NaKH2S2 (space group Pm) (-0.5% biaxial strain in the (001) plane) was studied in r²SCAN (remark: without LO-TO splitting), where its top zone-centre optical mode equals 2650 cm⁻¹.

Within HSE, zinc-blende SiGe (space group F-43m) (-0.75% biaxial strain in the (001) plane) is found to have a theoretical min. direct gap of 2.265 eV.

LaH3 (space group Fm-3m) was studied in GGA-PBE (remark: without LO-TO splitting), where its top zone-centre optical mode equals 938 cm⁻¹.

Within GGA-PBE, ScIn2AlO6 (space group R3) (remark: doubtful) is found to have a hole conductivity effective mass (directional harmonic mean) of 2.289 mₑ.

Cr22MoC6 (space group Fm-3m) was studied in GGA-PBE, where its largest on-site spin moment equals 0.000 μB.

Within LDA, In4SbP3 (space group P-43m) (+2.4% biaxial strain in the (001) plane) is found to have an E_strained − E_unstrained of 7.290 meV/atom and an average in-plane stress (tensile positive) of 1.821 GPa.

α-quartz SiO2 (space group P3121) was studied in GGA-PBE, where its wavenumber of the lowest-lying optical phonon at the Brillouin zone centre (negative if imaginary) equals 115.4 cm⁻¹.

Ti4ZrN5 (space group R-3m) (-0.8% biaxial strain in the (10-10) plane) was studied in LAK, where its N(E) within ~0.2 eV of EF equals 0.411 states/eV per atom, its E_strained − E_unstrained equals 2.086 meV/atom and its average in-plane stress (tensile positive) equals -4.546 GPa.